DFT results

According to rev-vdW-DF2//r2SCAN+rVV10, an inhibitor layer of iodoethane (bound by EtI → C2H5* + I*) on bare Cu(111) (1.48 nm² cell) (remark: r2SCAN+rVV10 missed its lab check on layers' densities and losses) has a reaction energy per added molecule (from 0 to 0.7 per nm²) of -1.28 eV, a reaction energy per added molecule (from 0.7 to 1.3 per nm²) of -1.34 eV, a reaction energy per added molecule (from 1.3 to 2 per nm²) of -1.43 eV, a reaction energy per added molecule (from 2 to 2.7 per nm²) of -1.45 eV and a reaction energy per added molecule (from 2.7 to 3.4 per nm²) of -0.18 eV.
According to LAK on r2SCAN geometries, an O atom (bonded to 2 In and 1 Ga; to 3 In and 1 Ga without the defect; 2.82 Å from the defect) at an O vacancy (charge +2; the missing O was bonded to 2 In and 2 Ga; nearest metals In at 2.2 Å, Ga at 2.4 Å, In at 2.5 Å, Ga at 2.6 Å and Ga at 3.4 Å) in In-Ga-O in the amorphous phase (In:Ga at. ratio 3:1) (remark: such values missed their lab check; a learned potential made the glass; includes a lasting rearrangement of the glass) has a quadrupole coupling C_Q of ¹⁷O of -4.84 MHz.
According to DFT (LDA), anatase TiO2 with 1 Zn for Ti and 2 interstitial H in 8 formula units (lowest arrangement found, stress-free) (remark: the same calculation in r2SCAN+rVV10 missed its lab check; these methods wrongly put other TiO2 phases below rutile) has an energy relative to the rutile phase of 2.5 meV per formula unit.
At the ωB97X-D3(BJ) level, the transition state for gas-phase ligand exchange between TiF4 and Al(C2H5)3 to give Ti(C2H5)F3 and Al(C2H5)2F (singlet path, step 2 of 2) shows a Ti-F distance (bond that the reaction breaks) of 2.19 Å, a Ti-F Mayer bond order (bond that the reaction breaks) of 0.26, a Al-C distance (bond that the reaction breaks) of 2.99 Å, a Al-C Mayer bond order (bond that the reaction breaks) of 0.03, a Ti-C distance (bond that the reaction forms) of 2.09 Å and a Ti-C Mayer bond order (bond that the reaction forms) of 1.04.
At the rev-vdW-DF2 level, P in place of one W atom 4.4 Å below the W(110) surface (remark: this method missed its lab check on pure metals) shows a substitution energy (P taken from gaseous PH3 minus 3/2 H2, W returned to solid W) of 0.91 eV.
According to optB88-vdW//rev-vdW-DF2, the reaction dmbd* → CH3C(CH2)C(CH2)CH2* + H* on Ru(10-15) (dmbd: 2,3-dimethylbutadiene) (remark: the same calculation in rev-vdW-DF2 missed its lab check) has an activation barrier from the adsorbed reactant of 0.65 eV and an energy of the transition state relative to the gas-phase reactant of -2.45 eV.
At the a mean-field microkinetic model on optB88-vdW//rev-vdW-DF2 (worse than guessing on published processes) level, thermal ALD of CuAl2 on Al-terminated θ-CuAl2(001) from Cu(P(CH3)3)(acac), then Al(C2H5)3 (doses: 10 Pa for 2 s then 100 Pa for 10 s, with 5 s purges, acac: acetylacetonate) (remark: this model missed its lab check; the precursor already loosens a ligand as it lands; the model has no sink for the precursor's carbon, so any that stays limits growth; saturation is unsure, as dense layers rebuild the surface; no growth of CuAl2, with solid Al2O3 favoured; that may be false, as this functional puts deposition too far uphill; the co-reactant alone keeps depositing its own metal) shows a net Al growth per cycle (300 °C) of 0.00 atoms/nm² and a net Cu growth per cycle (300 °C) of 0.00 atoms/nm².
At the DFT (r2SCAN) level, an O atom (bonded to 1 In, 1 Ga and 2 Zn; to 1 In, 1 Ga and 1 Zn without the defect; 2.87 Å from the defect) at an O vacancy holding two H (charge 0; as two H on metals; the missing O was bonded to 2 In, 1 Ga and 1 Zn; nearest metals In at 1.6 Å, Ga at 1.8 Å, Zn at 2.7 Å, In at 3.3 Å and Ga at 3.8 Å) in amorphous In-Ga-Zn oxide (In:Ga:Zn = 1:3:2) (remark: not checked against measurements; a learned potential made the glass; the structure isn't a minimum in HSE06; includes a lasting rearrangement of the glass; with the core hole its sign may differ) shows an initial-state O 1s binding-energy shift (relative to its element's mean in the defect-free film) of 0.17 eV and an initial-state O 1s binding-energy shift (relative to the same atom without the defect) of 0.33 eV.
According to a mean-field microkinetic model on r2SCAN+rVV10//rev-vdW-DF2 (worse than guessing on published processes), thermal atomic layer deposition of WSi2 on Si-terminated tetragonal WSi2(112) using W((CH3)3CN)2(N(CH3)2)2 followed by SiH2I2 (doses: 10 Pa for 2 s then 100 Pa for 10 s, with 5 s purges) (remark: this model missed its lab check; growth from the precursor alone may be false; the model has no sink for the precursor's carbon, so any that stays limits growth; saturation is unsure, as dense layers rebuild the surface; no growth of WSi2, with solid Si3N4 favoured; that may be false, as this functional puts deposition too far uphill) has a net Si growth per cycle (100 °C) of 0.00 atoms/nm², a net W growth per cycle (100 °C) of 0.00 atoms/nm², a net Si growth per cycle (200 °C) of 0.00 atoms/nm², a net W growth per cycle (200 °C) of 0.00 atoms/nm², a net Si growth per cycle (400 °C) of 0.00 atoms/nm² and a net W growth per cycle (400 °C) of 0.00 atoms/nm².
According to DFT (r2SCAN), defect complex of an oxygen vacancy and an added hydrogen atom near the a-HfO2/a-In3GaZn2O8 heterointerface (0.0 Å into the amorphous HfO2 from interface 2) (remark: one site in one model; one charge is only metastable; the glass itself may hold the carrier; the passivant doesn't stay bonded at the defect; includes a wider rearrangement of the stack; the same calculation in HSE06 missed its lab check) has a transition level above valence band of amorphous In3GaZn2O8 (+3/+1) of 1.88 eV.
According to binary-encounter-Bethe (BEB) theory on Hartree-Fock orbitals with an ωB97M-V threshold, gaseous Si(CH2Ph)F3 (name: (benzyl)trifluorosilane) (remark: not checked against measurements) has an electron-impact ionization rate coefficient (Maxwellian electrons, kT = 2 eV) of 4.6e-16 m³/s, an electron-impact ionization rate coefficient (Maxwellian electrons, kT = 3 eV) of 3.3e-15 m³/s, an electron-impact ionization rate coefficient (Maxwellian electrons, kT = 5 eV) of 2.1e-14 m³/s and an electron-impact ionization rate coefficient (Maxwellian electrons, kT = 10 eV) of 1.1e-13 m³/s.
According to optB88-vdW//r2SCAN+rVV10, the reaction O-H* + HfI4 → O-HfI3* + HI on native oxide of molybdenum, modeled as amorphous MoO3 with 4.1 OH per nm² (1.46 nm² cell) (remark: r2SCAN+rVV10 missed its lab check on barriers; one patch of a glass that a learned potential made) has a transition-state energy (relative to the separated reactants) of -0.82 eV.
According to BEEF-vdW on rescaled rev-vdW-DF2 geometries, one ruthenium atom incorporated on the nickel sublattice of NiSi at 0.3 Å below the Ni/Si-terminated (111) face (axes b < a < c) (remark: the same calculation in rev-vdW-DF2 missed its lab check on pure metals) has a substitution energy (Ru taken from solid Ru, Ni returned to ferromagnetic solid Ni) of -0.08 eV and a segregation energy (from the like site 4.0 Å deep, negative if this site is favored) of -0.10 eV.
According to B2GP-PLYP-D3(BJ)//ωB97X-D3(BJ), gaseous MoCl2(PMe3)2⁺ (quartet, cation of: dichlorobis(trimethylphosphine)molybdenum) (remark: a ground state's spin is unsure) has an electronic energy of the doublet relative to the quartet of -0.06 eV.
At the transition-state theory on HSE06-D3(BJ)//r2SCAN+rVV10 with a CCSD(T) cluster correction level, the reaction N-SiH2I* + NH2 → N-SiHI* + NH3 (hydrogen abstraction by a radical; following N-H* + SiH2I2 → N-SiH2I* + HI; the grafted Si is bonded to one NH of the surface) on (0001) face of β-Si3N4 bearing 6.0 NH2 and 6.0 NH per 100 Å² (1.50 nm² cell) (remark: not checked against measurements) shows a log10 of the rate of crossing the barrier in s⁻¹ (from the gas at 1 Torr, per free site, 100 °C) of 2.4, a log10 of the rate of crossing the barrier in s⁻¹ (from the gas at 1 Torr, per free site, 200 °C) of 2.6, a log10 of the rate of crossing the barrier in s⁻¹ (from the gas at 1 Torr, per free site, 300 °C) of 2.8, a log10 of the rate of crossing the barrier in s⁻¹ (from the gas at 1 Torr, per free site, 400 °C) of 2.9, a log10 of the rate constant of crossing the barrier in s⁻¹ (from the adsorbed state, 100 °C) of 8.8 and a log10 of the rate constant of crossing the barrier in s⁻¹ (from the adsorbed state, 200 °C) of 9.4.
At the r2SCAN-D4//ωB97X-D3(BJ) level, electron ionization of gaseous GaF(OH)2 with neutral loss of GaF(OH) to leave OH⁺ and 2 free electrons (remark: not checked against measurements) shows a thermochemical threshold energy at 0 K of 17.10 eV.
According to r2SCAN-D4/SMD//B3LYP-D4 with no outer waters, the aqueous equilibrium [TaO(OH)3(H2O)2] + C3H7NO2 ⇌ [TaO(C3H7NO2)(OH)3(H2O)] + H2O (ligand, in any protonation state: L-alaninate) (remark: not checked against measurements, and ωB97M-V/SMD's mean absolute error on binding constants is 8.1 log units) has a log10 of the equilibrium constant at 25 °C of 4.1.
According to r2SCAN-D4/SMD//B3LYP-D4, the aqueous cleavage of the Si-O bond of Si(CH3)2(OH)-OSiH3 (a cluster model of a low-k organosilicate) by acid hydrolysis with H3O⁺ (3 further explicit waters, etchant at 1 mol/L, an alternative to the lowest path found, direct path with no adduct) (remark: this method missed its lab check; probably too high, as the hydronium must stay beside the bond) has a Gibbs energy barrier at 25 °C (largest rise from the reactants or any minimum reached first) of 105.5 kJ/mol.
At the r2SCAN+rVV10//rev-vdW-DF2 level, RhCl adsorbed on CO-precovered Rh(211) with 5.6 CO per nm² (1.07 nm² cell) (remark: the same calculation in rev-vdW-DF2 missed its lab check on clean surfaces; the slab's lower magnetic state isn't used) shows a formation energy (against Rh(s), HCl(g) and H2(g)) of -0.92 eV and a change in adsorption energy from the clean surface (positive if weaker) of 0.46 eV.
According to DFT (PBEsol), Al (Fm-3m) (in biaxial tension in (110), equal strains in the plane, free along its normal) (remark: past the first instability in r2SCAN) has a mean in-plane true stress (at 14% biaxial strain) of 11.1 GPa, a mean in-plane true stress (at 16% biaxial strain) of 11.6 GPa, a mean in-plane true stress (at 18% biaxial strain) of 11.9 GPa, a mean in-plane true stress (at 20% biaxial strain) of 12.0 GPa, a mean in-plane true stress (at 22% biaxial strain) of 12.1 GPa and a mean in-plane true stress (at 24% biaxial strain) of 12.0 GPa.
According to PBEsol ΔSCF on r2SCAN+rVV10 geometries, a surface O atom (bonded to In, and to Hf of the adsorbate; 0.2 Å above the adsorbate-free surface's top heavy atom) beside the adsorbed product of the step O-H* + O-HfCl3* → (O)2HfCl2* + HCl (earlier: HfCl4 binds at O-H and loses Cl as HCl) on InGaZnO4 (amorphous, 6.9 surface OH per nm²) (coverage 0.86 per nm²) (remark: its lab check passed, but had no case like this; one small patch, and a learned potential made the glass; the surface is metastable, as it has a lower form; the product may have lower forms) has a core-level O 1s binding energy (from the vacuum level of the adsorbate-free surface, calibrated to one measured line) of 534.70 eV and a core-level O 1s binding-energy shift (relative to the substrate's own line) of 0.06 eV.
According to ωB97M-V//r2SCAN+rVV10, an inhibitor layer of acetic acid (bound by AcOH + OH* → C2H3O2* + H2O) on a-Al2O3 with an OH site density of 7.2 sites/nm² (1.11 nm² cell) (remark: r2SCAN+rVV10 missed its lab check on layers' densities and losses; one patch of a glass that a learned potential made; the slab has a lower form) has a reaction energy per added molecule (from 0 to 0.9 per nm²) of -0.88 eV, a reaction energy per added molecule (from 0.9 to 1.8 per nm²) of -0.68 eV, a reaction energy per added molecule (from 1.8 to 2.7 per nm²) of -0.82 eV, a reaction energy per added molecule (from 2.7 to 3.6 per nm²) of -0.25 eV and a reaction energy per added molecule (from 3.6 to 4.5 per nm²) of 0.32 eV.
According to ωB97X-D3(BJ), gaseous ZrCp(NH2)3⁻ (doublet, anion of: triamido(cyclopentadienyl)zirconium) (remark: more diffuse functions might bind the anion more; the ion is at best metastable) has a shortest Zr-C distance (center to ligand) of 2.489 Å, a longest Zr-C distance (center to ligand) of 2.620 Å, a shortest Zr-N distance (center to ligand) of 2.135 Å, a longest Zr-N distance (center to ligand) of 2.142 Å, a smallest Cp-Zr-N angle of 108 degrees and a largest Cp-Zr-N angle of 125 degrees.
At the r2SCAN-D4//ωB97X-D3(BJ) level, the gas-phase dissociation MoH5 → MoH4 + H (remark: not checked against measurements) shows a bond dissociation energy at 0 K of 2.09 eV.
According to HSE06 on r2SCAN geometries, an O atom (bonded to 3 In and 1 Ga; 3.08 Å from the defect) at an O vacancy holding one H (charge +1; as H on metal; the missing O was bonded to 2 In, 1 Ga and 1 Zn; nearest metals Ga at 2.0 Å, Zn at 2.2 Å, In at 2.4 Å, In at 2.6 Å and In at 2.8 Å) in amorphous mixed oxide of indium, gallium and zinc in the atomic proportions 4:1:1 (remark: such values missed their lab check; a learned potential made the glass) has a quadrupole coupling C_Q of ¹⁷O of 3.90 MHz.
According to LC-ωPBE-D3(BJ)/SMD//B3LYP-D4, the aqueous cleavage of the Si-C bond of SiF-CH2 at a corner of the cage Si4(CH2)6, whose other corners bear H (a cluster model of SiC) by HF (3 further explicit waters, etchant at 1 mol/L, associative path) (remark: this method missed its lab check) has a Gibbs energy barrier at 25 °C (largest rise from the reactants or any minimum reached first) of 185.7 kJ/mol and a log10 of the Eyring rate per bond in s⁻¹ (25 °C, 1 mol/L of etchant) of -19.7.
According to r2SCAN+rVV10, rutile TiO2 with 2 Al for Ti and 1 Mo for Ti in 8 formula units (lowest arrangement found, stress-free, space group Imm2, the ideal rutile cell's axes a ≤ b) (remark: not checked against measurements; the cell is polar, so this may be a frozen ferroelectric's response; undoped rutile TiO2 comes out much too soft; includes local shifts around the defects) has an ionic polarization from formal charges of 6.4 μC/cm².
At the ωB97M-V//r2SCAN+rVV10 level, the reaction B(C2H5)3(g) + H* → B(C2H5)2* + C2H6(g) (exchange with a surface group; the molecule's C atom bonds to the surface group's H atom, and the rest of the molecule stays on the surface) at a surface N adatom on GaN(0001)-2×2, N adatom structure, H-covered (1.05 nm² cell) (remark: not checked against measurements) shows an adsorption energy before reaction (negative if bound) of -1.52 eV, a reaction energy (from the separated reactants to the separated products) of -1.46 eV, a reaction energy (from the separated reactants to the adsorbed products, before desorption) of -1.87 eV and a desorption energy of the gaseous product of 0.41 eV.
At the r2SCAN + defect scattering theory level, boron at an interstitial site (B_{i}) in orthorhombic nickel silicide (Ni2Si) (Pnma) (remark: not checked against measurements) shows a residual resistivity in the dilute limit (averaged over directions) of 27.7 μΩ cm per at.%, a residual resistivity in the dilute limit (along a) of 26.8 μΩ cm per at.%, a residual resistivity in the dilute limit (along b) of 24.2 μΩ cm per at.% and a residual resistivity in the dilute limit (along c) of 32.3 μΩ cm per at.%.
At the rev-vdW-DF2 level, the reaction RhI2* → RhI* + I* on Si-terminated MnP-type RhSi(011) (axes b < a < c) (remark: this method missed its lab check) shows an activation barrier from the adsorbed reactant of 0.39 eV.
At the scalar-relativistic r2SCAN level, an isolated pair of neutral Rh and Re atoms (lowest electronic state found, spin-unrestricted) shows an expectation value of S² (1.5 Å apart) of 2.01, an expectation value of S² (1.6 Å apart) of 2.01, an expectation value of S² (1.8 Å apart) of 6.04, an expectation value of S² (2 Å apart) of 6.27 and an expectation value of S² (2.2 Å apart) of 6.46.
At the r2SCAN ΔSCF on r2SCAN+rVV10 geometries level, an N atom (in C16H36MgN4; bonded to H and 2 C; donating an H bond to O; one of 2 alike) of reacted bis(N,N'-diisopropylacetamidinato)magnesium (turned into C16H36MgN4 (with H2 from the slab, on O)) on α-cristobalite SiO2(101) with 4.9 single silanols per nm² (coverage 0.61 per nm²) (remark: its lab check passed, but had no case like this; other products may be lower) shows a core-level N 1s binding energy (from the vacuum level of the adsorbate-free surface, calibrated to one measured line) of 404.95 eV.